Crystal  System  Theory  Remark  Result
amorphous In-Ga-Zn oxide (In:Ga:Zn = 1:1:2)  Zn atom (bonded to 4 O; 3.94 Å from the defect) at interstitial H (charge +1; as a hydroxyl; nearest metals Zn at 2.3 Å, Zn at 2.5 Å, Ga at 2.5 Å, In at 2.9 Å and Ga at 3.0 Å)  r²SCAN  such values missed their lab check; a learned potential made the glass  zinc-67 quadrupolar coupling C_Q -8.0 MHz; asymmetry ηQ of the quadrupole coupling tensor 0.06
an isolated pair of neutral Al and Ta atoms  lowest electronic state found, head-on collision, by centre-of-mass energy  scalar-relativistic ωB97M-V  not checked against measurements  apsis of the collision at 300 eV 0.778 Å; apsis of the collision at 1000 eV 0.550 Å; apsis of the collision at 3000 eV 0.3816 Å
adlayer of Cp on Si-terminated IrSi(011) (axes b < a < c)  A = 1.57 nm²  rev-vdW-DF2  -  work function of the adsorbate-covered surface at 5.1 per nm² 4.27 eV; mean Bader charge per adsorbate at 5.1 per nm² -0.72 e
the reaction C2H4* → CH2CH* + H* on Si-terminated MnP-type RhSi(011) (axes b < a < c)  -  optB88-vdW//rev-vdW-DF2  not checked against measurements  ΔE_rxn (species adsorbed separately) 0.33 eV